Simulation summary

gas-phase protolysis InCp + HI → InI + CpH by ωB97X-D3(BJ) -> first reactant's reacting In–C bond length 2.59 Å, Mayer bond index for the In-C bond that reacts in the first reactant 1.35, Hirshfeld atomic charge on indium in reactant 1 0.23 e, length of the hydrogen–iodine bond that reacts in the second reactant 1.61 Å, Mayer bond order in reactant 2 of the H–I bond involved in the reaction 0.99
gas-phase adduct of In(CH3O)2(CH3) with CH3OH preceding protonolysis to In(CH3O)3 and CH4, singlet state by ωB97X-D3(BJ) -> r(In–C) of the scissile bond 2.12 Å, bond order (Mayer) of the In–C bond broken on going from reactants to products 1.10, r(H–O) of the scissile bond 0.98 Å, bond order (Mayer) of the H–O bond broken on going from reactants to products 0.89, In-O bond distance (bond that forms during the reaction) 2.32 Å, Mayer bond order for the indium–oxygen bond established in the course of the reaction 0.34